{"compound": "Au3Mn2", "space_group": "I4/mmm", "system": "+1% biaxial strain in the (001) plane", "method": "PBEsol", "a-axis length [Å]": 3.346, "unit-cell parameter c [Å]": 14.32, "ρ_calc [g/cm3]": 14.51, "average nearest-neighbour interatomic distance [Å]": 2.728, "shortest center-to-vertex distance in the Mn coordination polyhedron [Å]": 2.712, "d_max from Mn to its first coordination shell [Å]": 3.346}